Calculated properties

| compound | symmetry | system | functional | remark | result |
|---|---|---|---|---|---|
| TiV5(110) surface | C2/m | film thickness 10.9 Å | r2SCAN meta-GGA | - | mean distance to the nearest neighbour 2.418 Å; distance between the film's outermost nuclei 9.247 Å; shortest distance between two atoms 2.305 Å |
| KAuI4 | P21/c | (001) surface, 13.5 Å film | HSE06 hybrid DFT | - | mean distance to the nearest neighbour 2.797 Å; distance between the film's outermost nuclei 12.19 Å; shortest distance between two atoms 2.630 Å |
| YScInN3(010) surface | Pmmn | film thickness 11.8 Å | HSE06 hybrid DFT | - | mean distance to the nearest neighbour 2.287 Å; distance between the film's outermost nuclei 9.530 Å; shortest distance between two atoms 2.176 Å |
| Zr3O2 | - | slab cut parallel to the (10-11) plane, approx. thickness 12 Å, Sn instead of the outermost Zr | DFT (PBEsol) | - | mean distance to the nearest neighbour 2.177 Å; height between the outermost atoms 10.77 Å; distance from a replaced site to the nearest atom of the rest of the film 2.295 Å |
| MgLaNiAl | - | slab cut parallel to the (110) plane, film thickness ~8 Å, plane indexed on the ordered lattice, Tl replacing the outermost Al atoms | DFT (PBEsol) | - | mean distance to the nearest neighbour 2.529 Å; height between the outermost atoms 7.022 Å; distance from a replaced site to the nearest atom of the rest of the film 2.628 Å |
| zinc metastannate(010) surface | Pnc2 | film thickness 15.6 Å | HSE06 hybrid DFT | - | mean distance to the nearest neighbour 2.019 Å; distance between the film's outermost nuclei 13.97 Å; shortest distance between two atoms 1.932 Å |
| Ho2SbO2(101) surface | I4/mmm | film thickness 3.6 Å | DFT (PBEsol) | - | mean distance to the nearest neighbour 2.322 Å; distance between the film's outermost nuclei 2.063 Å; shortest distance between two atoms 2.120 Å |
| W5Mo4(100) surface | C2/m | film thickness 18.9 Å | r2SCAN meta-GGA | - | mean distance to the nearest neighbour 2.687 Å; distance between the film's outermost nuclei 17.05 Å; shortest distance between two atoms 2.596 Å |
| CsBr2(110) surface | I4/mmm | film thickness 10.3 Å | HSE06 hybrid DFT | - | mean distance to the nearest neighbour 2.994 Å; distance between the film's outermost nuclei 7.142 Å; shortest distance between two atoms 2.403 Å |
| Pd2AuZn6(10-10) surface | P-62m | film thickness 19.1 Å | r2SCAN meta-GGA | - | mean distance to the nearest neighbour 2.609 Å; distance between the film's outermost nuclei 17.67 Å; shortest distance between two atoms 2.531 Å |
| rutile ruthenium(IV) oxide(100) surface | - | film thickness 6.7 Å | r2SCAN meta-GGA | - | mean distance to the nearest neighbour 1.911 Å; distance between the film's outermost nuclei 6.376 Å; shortest distance between two atoms 1.895 Å |
| anti-CdCl2-type diyttrium carbide(10-11) surface | - | film thickness 6.1 Å | r2SCAN meta-GGA | - | mean distance to the nearest neighbour 2.356 Å; distance between the film's outermost nuclei 4.560 Å; shortest distance between two atoms 2.346 Å |
| NbNiAs | Pnma | (001) surface, 14.4 Å film | r2SCAN meta-GGA | - | mean distance to the nearest neighbour 2.444 Å; distance between the film's outermost nuclei 13.09 Å; shortest distance between two atoms 2.305 Å |
| ordered AlAs0.4Sb0.6(010) surface | Cm | film thickness 8.4 Å | HSE06 hybrid DFT | - | mean distance to the nearest neighbour 2.524 Å; distance between the film's outermost nuclei 7.097 Å; shortest distance between two atoms 2.426 Å |
| Ca6AgGa5(010) surface | Cmmm | film thickness 15.3 Å | DFT (PBEsol) | - | mean distance to the nearest neighbour 3.050 Å; distance between the film's outermost nuclei 13.18 Å; shortest distance between two atoms 3.026 Å |
| RhNi3Si2(010) surface | Pmc21 | film thickness 6.9 Å | r2SCAN meta-GGA | - | mean distance to the nearest neighbour 2.267 Å; distance between the film's outermost nuclei 5.502 Å; shortest distance between two atoms 2.210 Å |
| bismuth selenobromide | P3m1 | 2D form, 2-layer slab | HSE06+D3 | - | mean distance to the nearest neighbour 2.906 Å; height between the outermost atoms 9.979 Å; mean spacing of the layers 6.559 Å |
| Gd3CuO6 | P-1 | (110) surface, 8.8 Å film | DFT (PBEsol) | doubtful: the cells may differ in a second way, such as a distortion that only some of them made, so their differences needn't come from the stated change | mean distance to the nearest neighbour 2.036 Å; distance between the film's outermost nuclei 7.788 Å; shortest distance between two atoms 1.824 Å |
| ThCr2Si2-type BaRu2As2 | I4/mmm | (101) surface, 3.9 Å film | r2SCAN meta-GGA | - | mean distance to the nearest neighbour 2.589 Å; distance between the film's outermost nuclei 2.850 Å; shortest distance between two atoms 2.345 Å |
| BaAuGe2(001) surface | Cmcm | film thickness 11.2 Å | r2SCAN meta-GGA | - | mean distance to the nearest neighbour 2.769 Å; distance between the film's outermost nuclei 9.281 Å; shortest distance between two atoms 2.410 Å |
| Pt2Pd8Sn(001) surface | C2/m | film thickness 5.9 Å | r2SCAN meta-GGA | - | mean distance to the nearest neighbour 2.668 Å; distance between the film's outermost nuclei 5.081 Å; shortest distance between two atoms 2.639 Å |
| Ta2WO6(001) surface | P42/mnm | film thickness 8.5 Å | r2SCAN meta-GGA | - | mean distance to the nearest neighbour 1.970 Å; distance between the film's outermost nuclei 7.081 Å; shortest distance between two atoms 1.897 Å |
| Ti5RhSb2(101) surface | I4/mcm | film thickness 4.6 Å | r2SCAN meta-GGA | - | mean distance to the nearest neighbour 2.582 Å; distance between the film's outermost nuclei 3.445 Å; shortest distance between two atoms 2.383 Å |
| fcc rhodium metal(001) surface | - | film thickness 13.2 Å | r2SCAN meta-GGA | - | mean distance to the nearest neighbour 2.658 Å; distance between the film's outermost nuclei 11.26 Å; shortest distance between two atoms 2.635 Å |